First-principles data

Formula & System & Functional & Remark & Electron affinity E_vac − EC (avg. of both sides) [eV] \\
\hline
freestanding (001)-oriented tetragonal Hf0.5Zr0.5O2 (P42/nmc) thin film with a thickness of 6 cation layers & (hkl) relative to a 3.6 Å × 3.6 Å × 5.2 Å cell, planes alternately Hf and Zr, in-plane lattice parameters relaxed, areas from the bulk cut, adsorbate-free & r2SCAN+rVV10 & not checked against measurements; the film left that phase as it relaxed, and what it became depends on the search; the k-mesh can miss a band edge & 3.51 \\